According to PBEsol+SOC, Ti2NiGa [P4/mmm] (on the lattice of Sc2NiGa) has a density of states within about 0.2 eV of the Fermi level of 1.342 states/eV per atom, a largest spin moment on one atom of 0.350 μB and a largest orbital moment on one atom, in size of 0.011 μB.

At the WC level, Au2AgAl [P4/mmm, tetragonal] shows a density of states within about 0.2 eV of the Fermi level of 0.266 states/eV per atom.